Ba3LaAg4 (P4/mmm), neutral Ba antisite on the La site, 32-atom cell / r²SCAN / avg. 1NN radial relaxation around the defect (+ outward, − inward) 0.176 Å / maximum change in position of a host atom 0.176 Å
Zn7SSe6 (Imm2), neutral vacant Zn site (site 2 of 4), 28-atom cell / r²SCAN / avg. 1NN radial relaxation around the defect (+ outward, − inward) -0.065 Å / maximum change in position of a host atom 0.161 Å
Zr6CoAs2 (P31m), neutral vacant Zr site (13-fold site), 27-atom cell / r²SCAN / avg. 1NN radial relaxation around the defect (+ outward, − inward) -0.014 Å / maximum change in position of a host atom 0.173 Å
TaNbIn (I4mm), neutral vacant In site, 27-atom cell / r²SCAN / avg. 1NN radial relaxation around the defect (+ outward, − inward) -0.037 Å / maximum change in position of a host atom 0.258 Å
Cs2ZrSe3 (Cmcm), neutral vacant Se site (6-fold site), 24-atom cell / HSE06 / avg. 1NN radial relaxation around the defect (+ outward, − inward) 0.491 Å / maximum change in position of a host atom 1.190 Å
ordered In0.5Al0.5P (Pmm2), neutral vacant Al site (site 3 of 3), 24-atom cell / PBEsol / avg. 1NN radial relaxation around the defect (+ outward, − inward) -0.156 Å / maximum change in position of a host atom 0.198 Å
Ni2AuZn (P4/mmm), neutral vacant Au site, 32-atom cell / PBEsol / avg. 1NN radial relaxation around the defect (+ outward, − inward) -0.079 Å / maximum change in position of a host atom 0.086 Å
ordered CaSn0.75Ge0.25N2 (R-3m), neutral vacant N site (next to 3 Ca, 1 Ge and 2 Sn), 32-atom cell / r²SCAN / avg. 1NN radial relaxation around the defect (+ outward, − inward) 0.017 Å / maximum change in position of a host atom 0.161 Å